Calculated properties

When Ti3CN2 (Immm) is calculated with RPBE, the nitrogen adsorption energy calculated with the RPBE functional is 0.23 eV.
When Sc3InO(1 0 0) (Pm-3m) is calculated with RPBE, the nitrogen adsorption energy calculated with the RPBE functional is -3.20 eV.
When Mg17GaAl11(1 1 0) (Cm) is calculated with RPBE, the nitrogen adsorption energy calculated with the RPBE functional is -0.61 eV.
We ran RPBE on L21 Co2CrAl(1 1 0) and found that its nitrogen adsorption energy calculated with the RPBE functional is -1.28 eV.
When HoPt7(1 1 1) (Fm-3m) is calculated with RPBE, the nitrogen adsorption energy calculated with the RPBE functional is 0.74 eV.
We ran RPBE on Zr4GaN2(1 3 0) (Cmcm) and found that its nitrogen adsorption energy calculated with the RPBE functional is -2.15 eV.
When Ti6CN2(0 0 1) (C2/m) is calculated with RPBE, the nitrogen adsorption energy calculated with the RPBE functional is -2.33 eV.
When Ca2Ag7(1 1 0) (Cmcm) is calculated with RPBE (remark: relaxed again to a volume 8% larger than its try's), the nitrogen adsorption energy calculated with the RPBE functional is 0.88 eV.
When CoNiAl2(1 0 2) (P4/mmm) is calculated with RPBE, the nitrogen adsorption energy calculated with the RPBE functional is 0.02 eV.
We ran RPBE on CrB-type NbB(0 1 0) and found that its nitrogen adsorption energy calculated with the RPBE functional is -2.34 eV.
When Ca3Pt4ZnAl6(0 1 0) (Immm) is calculated with RPBE, the nitrogen adsorption energy calculated with the RPBE functional is -1.17 eV.
We ran RPBE on Zr2Zn3Al(0001) (R-3m) and found that its nitrogen adsorption energy calculated with the RPBE functional is -1.78 eV.
We ran RPBE on CoNiB(1 1 3) (Fmmm) and found that its nitrogen adsorption energy calculated with the RPBE functional is -0.13 eV.
When the (001) surface of La4AuGe3 (Pmm2) is calculated with RPBE, the nitrogen adsorption energy calculated with the RPBE functional is -0.87 eV.
When Y8P3S4 (C2/m) is calculated with RPBE, the nitrogen adsorption energy calculated with the RPBE functional is -2.32 eV.
We ran RPBE on L21 Co2FeGe(1 1 0) and found that its nitrogen adsorption energy calculated with the RPBE functional is -0.18 eV.
When NiIr2(1 1 0) (Immm) is calculated with RPBE, the nitrogen adsorption energy calculated with the RPBE functional is 0.03 eV.
We ran RPBE on the (111) surface of Gd2AgIn3 (Pmm2) and found that its nitrogen adsorption energy calculated with the RPBE functional is -1.05 eV.
When Ti8C5(01-12) (R-3m) is calculated with RPBE, the nitrogen adsorption energy calculated with the RPBE functional is -3.49 eV.
We ran RPBE on CaIn2(10-12) (P63/mmc) (slab: large) and found that its nitrogen adsorption energy calculated with the RPBE functional is 0.62 eV.
When La3MgO(1 0 0) (Pm-3m) is calculated with RPBE, the nitrogen adsorption energy calculated with the RPBE functional is -2.02 eV.
We ran RPBE on K2MnP2(0 1 0) (Ibam) and found that its nitrogen adsorption energy calculated with the RPBE functional is 0.24 eV.
We ran RPBE on Ca3Pt2Cu(1 0 1) (Pnma) and found that its nitrogen adsorption energy calculated with the RPBE functional is 0.55 eV.
We ran RPBE on the (10-14) surface of Y2AsS (R-3m) and found that its nitrogen adsorption energy calculated with the RPBE functional is 0.83 eV.
When La2PdGa3(2 0 -1) (Cm) is calculated with RPBE, the nitrogen adsorption energy calculated with the RPBE functional is -1.05 eV.
We ran RPBE on Ti8CN3(2 0 -1) (C2/m) and found that its nitrogen adsorption energy calculated with the RPBE functional is -2.28 eV.
We ran RPBE on NbNiSi(2 1 0) (Pnma) and found that its nitrogen adsorption energy calculated with the RPBE functional is -1.01 eV.
We ran RPBE on CaLa2C(0001) (P-3m1) and found that its nitrogen adsorption energy calculated with the RPBE functional is -0.99 eV.
We ran RPBE on CeIrCd2(0 1 0) (Cmcm) and found that its nitrogen adsorption energy calculated with the RPBE functional is -1.05 eV.
We ran RPBE on the (210) surface of YbIrSb (Pnma) and found that its nitrogen adsorption energy calculated with the RPBE functional is 0.04 eV.
When La4Ir2Br(0001) (R-3m) is calculated with RPBE, the nitrogen adsorption energy calculated with the RPBE functional is -0.61 eV.
When La3Sn(1 0 0) (Pm-3m) is calculated with RPBE, the nitrogen adsorption energy calculated with the RPBE functional is -2.83 eV.